With RPBE//r²SCAN+rVV10, we obtain for the etch step F2(g) → 2 F (together on 1 Se) (F2 breaking its F-F bond) on monolayer WSe2 (in-plane supercell area: 1.51 nm2) (remark: not checked against measurements) a reaction energy (from the separated reactants to the product) of -1.39 eV.
Calculations on the formation of Mo(NH₂)I* and I* from Mo(NH₂)I₂* on the Mo/N-terminated β-Mo₂N(001) slab with optB88-vdW//rev-vdW-DF2 (remark: this method puts whole depositions too far uphill; the program warned about an electronic state) yield a reaction energy (each species adsorbed separately) of -0.47 eV.
With r²SCAN+rVV10, we obtain for the etch step *RuO + *F → RuOF(g) (the Ru is an adatom, and takes F from the terrace) on Ru(0001) whose terrace holds 4.0 F atoms per nm² (in-plane supercell area: 1.01 nm2) (remark: not checked against measurements; a structure isn't fully relaxed) a reaction energy (to the adsorbed products, before desorption) of 0.00 eV and a reaction energy (to the adsorbed product in its lowest form found) of -0.57 eV.
With rev-vdW-DF2, we obtain for the dissociation of adsorbed C₂H₂ into adsorbed CHC and H on Co(0001) (remark: not checked against measurements) a reaction energy (each species adsorbed separately) of 0.25 eV.
Calculations on the surface reaction Al(CH₃)₃(ads) + WF₆(ads) → Al(CH₃)₃F(ads) + WF₅(ads) on W(110) with RPBE//rev-vdW-DF2 (remark: this method puts whole depositions too far uphill; an adsorbed state has a lower form, perhaps behind a barrier; a pose with a barely broken bond is lower) yield a reaction energy (each species adsorbed separately) of -1.46 eV.
With r²SCAN+rVV10//rev-vdW-DF2, we obtain for the reaction Ni(iPr-amd)* → Ni* + iPr-amd* on Si-terminated NiSi2(111) (iPr-amd: N,N'-diisopropylacetamidinate) (remark: this method puts whole depositions too far uphill) a reaction energy (each species adsorbed separately) of 0.55 eV.
Calculations on the elementary step *Hf(NH₂)I₂ → *Hf(HI)(NH)I on the Hf/N-terminated (100) surface of HfN with r²SCAN+rVV10//rev-vdW-DF2 (remark: this method puts whole depositions too far uphill; the program warned about an electronic state) yield a reaction energy (each species adsorbed separately) of 2.34 eV.
Calculations on the reaction PH3 → PH2* + H* (opening one of the surface's Si-Si bonds) on Si(100)-(2×1):Cl with one Cl per dimer atom (1.18 nm² periodic slab model) with ωB97M-V//r²SCAN+rVV10 (remark: not checked against measurements) yield a reaction energy (from the separated reactants to the adsorbed products) of 0.31 eV.
Calculations on the reaction MoHCp2* → MoCp2* + H* on Mo(110) with RPBE//rev-vdW-DF2 (remark: this method puts whole depositions too far uphill) yield a reaction energy (each species adsorbed separately) of -0.11 eV.
Calculations on the dissociation of adsorbed CH₃CNH into adsorbed CH₂CNH and H on Rh(111) with rev-vdW-DF2 (remark: not checked against measurements) yield a reaction energy (each species adsorbed separately) of 0.15 eV.
Calculations on the reaction Ru(acac)2(CO)* → Ru(acac)2* + CO* on Al-terminated RuAl(100) (acac: acetylacetonate) with rev-vdW-DF2 (remark: this method puts whole depositions too far uphill) yield a reaction energy (each species adsorbed separately) of 0.85 eV.
With RPBE//rev-vdW-DF2, we obtain for the elementary step CCCCC* → CCCC* + C* on TaSi₂(10-12) with Si termination (remark: not checked against measurements; the surface itself rearranges) a reaction energy (each species adsorbed separately) of -0.28 eV.
Calculations on the reaction AlH(CH₃)₂Br* + TaBr₄* → Al(CH₃)₂Br* + TaHBr₄* on the Al-terminated Al₃Ta(110) surface with optB88-vdW//rev-vdW-DF2 (remark: this method puts whole depositions too far uphill) yield a reaction energy (each species adsorbed separately) of 0.16 eV.
With RPBE//rev-vdW-DF2, we obtain for the surface dissociation step TiF₃* + * → TiF₂* + F* on N/Ti-terminated TiN(100) (remark: this method puts whole depositions too far uphill) a reaction energy (each species adsorbed separately) of 0.45 eV.
Calculations on the reaction Ir(Me-amd)* + O* → Ir* + CH3NC(CH3)(O)NCH3* on Ir(111) (Me-amd: N,N'-dimethylacetamidinate) with r²SCAN+rVV10//rev-vdW-DF2 (remark: this method puts whole depositions too far uphill) yield a reaction energy (each species adsorbed separately) of 1.21 eV.
Calculations on the reaction O-H* + Mo(NtBu)2(NMe2)2 → O-Mo(NtBu)(NHtBu)(NMe2)2* (Mo(NtBu)2(NMe2)2 = bis(tert-butylimido)bis(dimethylamido)molybdenum) on OH-terminated amorphous Ta₂O₅ (4.7 OH nm⁻²) (1.27 nm² periodic slab model) with r²SCAN+rVV10 (remark: not checked against measurements; one patch of a glass that a learned potential made; the slab has a lower form) yield a reaction energy (from the separated reactants to the adsorbed products) of -1.98 eV.